| Compound | Case | Functional | Remark | Result |
|---|---|---|---|---|
| P21/c monoclinic phase of HfO₂ with Y dopants at 12.5% of cation sites and charge-neutralizing O vacancies at 3.12% of sites | 0 GPa, Hf₂₈Y₄O₆₂ quasirandom supercell, single configuration | r²SCAN+rVV10 | not checked against measurements | theoretical bandgap energy (counting any defect levels) 4.18 eV |
| HfO₂ (polar orthorhombic Pca2₁) doped with Sc on 6.25% of the cation sublattice and charge-balanced by vacancies on 1.56% of O sites | (111)-oriented film at -3% biaxial strain, single Hf₃₀Sc₂O₆₃ special quasirandom structure | HSE06 on r²SCAN+rVV10 geometries | not checked against measurements | theoretical bandgap energy (counting any defect levels) 4.97 eV |
| TiO₂ in the rutile structure with Sn occupying 1 of the Ti sites in 8 formula units | film of Cm symmetry, (110) orientation, epitaxially clamped to MoO₂ | LDA | not checked against measurements | theoretical bandgap energy 2.05 eV |
| HfO₂ (polar orthorhombic Pca2₁) doped with Ba on 3.12% of the cation sublattice and charge-balanced by vacancies on 1.56% of O sites | (111) epitaxial film, biaxial strain of +1%, alloy modelled by one Hf₃₁BaO₆₃ SQS, spatially uniform switching where the spacer layers turn polar and the polar layers turn into spacers | HSE06 on r²SCAN+rVV10 geometries | - | theoretical bandgap energy (at the transition state) 5.70 eV |
| P21/c phase of HfO₂ | epitaxial constraint: polar phase (101), biaxial strain -3%, orientation chosen by lowest energy for this phase | HSE06 on r²SCAN+rVV10 geometries | not checked against measurements; the monoclinic phase is strongly distorted | theoretical bandgap energy 6.23 eV |
| germanium-doped rocksalt Al₀.₆₇Sc₀.₃₃N, dopant site fraction 18.8%, compensating cation-vacancy site fraction 6.25% | 0 GPa, Al₂₀Sc₁₆Ge₉N₄₈ quasirandom supercell, single configuration | HSE06 on r²SCAN+rVV10 geometries | this method missed its lab check | theoretical bandgap energy (counting any defect levels) 2.26 eV |
| P21/c monoclinic phase of ZrO₂ with Ca dopants at 9.38% of cation sites and charge-neutralizing O vacancies at 4.69% of sites | 0 GPa, Zr₂₉Ca₃O₆₁ quasirandom supercell, single configuration | GGA-PBEsol | not checked against measurements | theoretical bandgap energy (counting any defect levels) 3.60 eV |
| (Y, F) co-doped anatase TiO₂ (1 Y_Ti + 1 F_O in 16 f.u.) | configuration: lowest-energy found, stress: none, space group: Pm | DD-PBE0 on r²SCAN+rVV10 geometries | not checked against measurements | theoretical bandgap energy 3.61 eV |
| Ba-alloyed SrTiO₃ perovskite with 3 Ba on the Sr sublattice per 4 formula units | lowest arrangement found, (001) film at -1% biaxial strain, space group Pm | DD-PBE0 on r²SCAN+rVV10 geometries | not checked against measurements; functionals give different space groups; for one orientation of the dopants | theoretical bandgap energy 3.40 eV |
| ZrO₂ in the polar orthorhombic Pca2_1 structure doped with Sn at 6.25% of cation sites and containing uncompensated O vacancies at 3.12% of O sites | 0 GPa, Zr₃₀Sn₂O₆₂ quasirandom supercell, single configuration | HSE06 on r²SCAN+rVV10 geometries | not checked against measurements | theoretical bandgap energy (counting any defect levels) 3.39 eV |
| polar orthorhombic (Pca21) HfO2 with Ce on 6.25% of the cation sites | (001) film at -1% biaxial strain, one quasi-random Hf30Ce2O64 cell | HSE06 on r²SCAN+rVV10 geometries | not checked against measurements | theoretical bandgap energy (counting any defect levels) 4.09 eV |
| cubic rocksalt (B1) ZnO with lithium and gallium substituting 4.17% and 4.17% of the cations, respectively | 0 GPa, Zn₄₄Li₂Ga₂O₄₈ quasirandom supercell, single configuration | LDA | the same calculation in HSE06 missed its lab check | theoretical bandgap energy (counting any defect levels) 1.19 eV |
| Ge-substituted Pbca Hf₀.₅Zr₀.₅O₂ (antipolar orthorhombic), Ge/(all cations) = 6.25% | epitaxially strained to the (111) plane of the polar phase at +3% biaxial strain, in its own lowest-energy orientation, single Hf₁₅Zr₁₅Ge₂O₆₄ SQS | GGA-PBEsol | not checked against measurements | theoretical bandgap energy (counting any defect levels) 3.28 eV |
| wurtzite-type AlN with lutetium substituted on 8.33% of the cation sites | (0001) thin film, +3% epitaxial strain, one Al₄₄Lu₄N₄₈ SQS supercell, lowest unconstrained path found for ferroelectric switching of 48 f.u. | HSE06 on r²SCAN+rVV10 geometries | - | theoretical bandgap energy (at the transition state) 4.31 eV |
| polar orthorhombic (Pca21) Hf0.5Zr0.5O2 with Ca on 3.12% of the cation sites and compensating vacancies on 1.56% of the O sites | stress-free, one quasi-random Zr16Hf15CaO63 cell, uniform polarization reversal with the polar and spacer layers swapping roles | HSE06 on r²SCAN+rVV10 geometries | the band's highest image may be no saddle; another path to the same state is lower | theoretical bandgap energy (at the transition state) 5.25 eV |
| GaN in the flat-layer P6_3/mmc-type hexagonal structure (planarity imposed), 16.7% of cation sites occupied by La | in-plane cell vectors of the wurtzite phase's (0001) plane scaled by -3% biaxial strain, one special quasi-random Ga₄₀La₈N₄₈ cell | r²SCAN | the same calculation in HSE06 missed its lab check | theoretical bandgap energy (counting any defect levels) 1.23 eV |